Calculated properties

Compound  Symmetry  Functional  Remark  Highest zone-center phonon frequency [cm⁻¹]
stannite-type Cu$_{2}$HgGeTe$_{4}$  -  r²SCAN  doubtful: differences from other cells or methods may come from unequal k-meshes, smearings or other settings; without LO-TO splitting  221
NaTlCdSe2  C2/m  PET-OMAD-S (machine-learned potential)  without LO-TO splitting  186